α-cristobalite SiO$_2$(101) surface with 4.9 NH$_2$/nm², band of the N-C stretch of CH2 bonded to C and N (mixed with the N-C stretch of CH3 bonded to N; 2 modes per cell) at the reacting site after the step N-H* + Hf(NEtMe)4 → N-Hf(NEtMe)3* + HNEtMe, 1.6 nm² cell
functional: r²SCAN+rVV10
remark: such values missed their lab check in r2SCAN+rVV10; one of several forms of this termination; the product may have lower forms
harmonic wavenumber (intensity-weighted mean): 1173 cm-1

*HCHO → *CH$_2$ + *O on NiAl(100) (Al-terminated)
functional: optB88-vdW//rev-vdW-DF2
remark: the same calculation in rev-vdW-DF2 missed its lab check
activation barrier from the adsorbed reactant: 0.64 eV
energy of the transition state relative to the gas-phase reactant: -2.17 eV

solid Fe(C20H28) (C20H28 has SMILES CC(C)(C)C([c-]1cccc1)C([c-]1cccc1)C(C)(C)C), molecular crystal, space group C2, 3 formula units per primitive cell, an ordered model of a disordered crystal
functional: PBE0-D4//rev-vdW-DF2
remark: the same calculation in rev-vdW-DF2 missed its lab check on differences between like compounds
static sublimation energy (no vibrations): 94.9 kJ/mol
sublimation enthalpy at 298 K (estimated as the static energy minus 2RT): 90.0 kJ/mol
D4 dispersion part of the static sublimation energy: 108.4 kJ/mol

zinc selenide (F-43m), in tension along [111], other stresses relaxed
functional: r²SCAN
transverse strain (along [1-10], at 1% tensile strain): -0.2 %
transverse strain (along [1-10], at 2.5% tensile strain): -0.6 %
transverse strain (along [1-10], at 5% tensile strain): -1.0 %
transverse strain (along [1-10], at 7.5% tensile strain): -1.5 %
transverse strain (along [1-10], at 10% tensile strain): -1.8 %
transverse strain (along [1-10], at 12.5% tensile strain): -2.0 %

indium phosphide (F-43m), Ni_i at the 90° In-core Shockley partial, Burgers vector 1/6⟨112⟩, line along ⟨110⟩, glide plane (111), core structure: glide set, with the double-period reconstruction, one defect per 16.7 Å of line
functional: r²SCAN
remark: not checked against measurements
transition level above the bulk valence band (+1/0, in the bulk): 0.49 eV

gas-phase reaction of the iridium amidinate complex Ir(Me-amd)(CO)$_2$ with CH$_3$ to form Ir(CH$_3$NC(CH$_2$)NCH$_3$)(CO)$_2$ and CH$_4$, Me-amd: N,N'-dimethylacetamidinate
functional: transition-state theory with Eckart tunneling on PBE0-D3(BJ)//ωB97X-D3(BJ)
remark: not checked against measurements
log10 of the rate constant in cm³ molecule⁻¹ s⁻¹ (100 °C, high-pressure limit): -16.4
log10 of the rate constant in cm³ molecule⁻¹ s⁻¹ (200 °C, high-pressure limit): -15.9
log10 of the rate constant in cm³ molecule⁻¹ s⁻¹ (300 °C, high-pressure limit): -15.5
log10 of the rate constant in cm³ molecule⁻¹ s⁻¹ (400 °C, high-pressure limit): -15.1

Se-doped GaAlAs$_2$ (P-4m2, 1.4×10²¹ cm⁻³, 6.25% of As sites substituted), ordered alloy, periodic array of neutral dopants, at the undoped r2SCAN lattice, no spin-orbit coupling
functional: HSE06 on r²SCAN geometries
remark: this method missed its lab check
calculated change in the band gap on doping (between the host-like band edges): 0.003 eV

Er-substituted BaZrO$_3$ perovskite (2 Er replacing Zr, 1 O vacancy, 8-f.u. cell), lowest arrangement found, stress-free, space group Pmm2, pseudocubic axes a ≤ b ≤ c
functional: LDA
remark: not checked against measurements; includes local shifts around the defects
mean polar displacement of Zr along a: 0.000 Å
mean polar displacement of Zr along b: 0.026 Å
mean polar displacement of Zr along c: 0.000 Å

non-crystalline In–Ga–Zn oxide with [In]:[Ga]:[Zn] = 4:1:1, O atom (bonded to 4 In; 3.37 Å from the defect) at an O vacancy with one H 2.9 Å away (charge -1; as H on metal; the missing O was bonded to 3 In and 1 Zn; the metals nearest to the vacant site are In at 1.9 Å, In at 2.1 Å, Zn at 2.2 Å, In at 2.2 Å and In at 3.6 Å)
functional: r²SCAN
remark: not checked against measurements; a learned potential made the glass; it may ionize in a larger cell; metals trap two of the electrons, and in HSE06 such forms are almost never as stable as charge +1; without the cell's charged background, about 0.2 eV higher per unit of positive charge; with the core hole its sign may differ
initial-state O 1s binding-energy shift (relative to its element's mean in the defect-free film): 0.25 eV
initial-state O 1s binding-energy shift (relative to the same atom without the defect): -0.19 eV

reaction Si(OH)(CH$_3$)(OSiH$_3$)$_2$ + S(O)$_2$(OH)(OOH) → Si(OH)(OCH$_3$)(OSiH$_3$)$_2$ + H$_2$SO$_4$ in aqueous solution, undissociated molecules at 1 mol/L in pure water, no explicit solvent
functional: ωB97M-V/C-PCM//B3LYP-D4
remark: checked against only a few measurements
Gibbs energy of reaction at 25 °C: -345.1 kJ/mol

bixbyite yttrium oxide, Ni$_\text{i}$ defect, with the pure elements as reservoirs
functional: r²SCAN with HSE06 band edges
remark: a lower state may be missing; not checked against measurements
formation energy with Fermi level in mid gap: 2.50 eV
most stable charge with Fermi level in mid gap: 1 e

Co diffusion along the coincidence interface of Cu(111) with C-terminated 3C-SiC(-1-1-1), matched at 13:9 surface cells, rotated by 13.9°, SiC strained by -1.4% and -1.4%
functional: r²SCAN
remark: this method missed its lab check; an idealized interface
migration barrier of the pair of substitutional Co and a vacancy on Cu sites (along [-101]): 0.77 eV
migration barrier of the pair of substitutional Co and a vacancy on Cu sites (along [1-21]): 0.77 eV

amorphous In-Zn oxide (In:Zn = 2:1), O atom (neighbours Zn at 1.89 Å (which has 4 O), In at 2.16 Å (6 O), In at 2.21 Å (6 O)), defect-free, quenched sample 6, 1 eV broadening, energy scale calibrated to ZnO's measured peak
functional: LAK with a full core hole on r²SCAN geometries
remark: not checked against measurements; a learned potential made the glass
peak cross-section of the O K-edge absorption (1st of 3 peaks): 1.01 Mb
peak cross-section of the O K-edge absorption (2nd of 3 peaks): 0.53 Mb
peak cross-section of the O K-edge absorption (3rd of 3 peaks): 0.57 Mb

ruthenium (P6$_3$/mmc), decohesion at a (0001) layer of tantalum atoms substituting for ruthenium, 7.9 Ta per nm² or 1 per 2 primitive cells of the plane, neutral cell, cut between atomic planes 2.13 Å apart
functional: PBEsol on rescaled r²SCAN geometries
remark: the same calculation in r2SCAN missed its lab check
change in the relaxed work of separation per Ta atom (its segregation energy from the crystal to the new surface, negative if it embrittles): -0.18 eV
relative change in the relaxed work of separation (from the pure crystal's): -3.7 %

an extra Ir atom in amorphous Y2O3, charge +1, mean over cells
functional: HSE06 on r²SCAN geometries
remark: not checked against measurements; a learned potential made the glass; a lower path may be missing
barrier to migrate 10 Å from its lowest site: 4.01 eV

amorphous HfO2 between TiN(001) electrodes, O atom (bonded to 2 Hf at 1.92 to 2.01 Å with an angle of 130°; 2.6 Å from the defect's centre; 4.2 Å into the amorphous HfO2 from the electrode's outer plane) at F on O's site (2.0 Å into the amorphous HfO2 from the electrode's outer plane) in a stack
functional: r²SCAN
remark: one small model of the interface; the stack has a lower, rebuilt form
Bader charge of O (ground state): -1.29 e
gain of electrons on the atom with a core hole (in the bands within about 1 eV of the Fermi level): 0.00